Q: What does DFT (PBEsol) give for Rb2Ca2SbBi (#99) (on the lattice of K2Ca2SbBi) (remark: without LO-TO splitting)?
A: The top zone-centre optical mode is 201 cm^-1.

Task: estimate the PET-OMat-S (machine-learned potential) result for Mg2CdZnS4 (P3m1).
Answer: C44 18.28 GPa, VRH Poisson's ratio 0.338, longitudinal wave speed cL in a polycrystal 5.146 km s⁻¹, transverse elastic wave velocity in the polycrystal 2.546 km s⁻¹ and Debye temperature ΘD from the average sound velocity 298.6 K

Q: What does r2SCAN meta-GGA give for Rh2O3(II)-type Ga2O3 (+0.5% biaxial strain in the (010) plane)?
A: The computed lowest direct bandgap is 3.374 eV.
Experimentally, unstrained Ga2O3 (β, C2/m) has a smallest direct gap of 4.9 eV (ARPES).

Q: What does DFT (PBEsol) give for LaGd2Al3Te6 (P1)?
A: The atomic volume is 26.6 Å³/atom.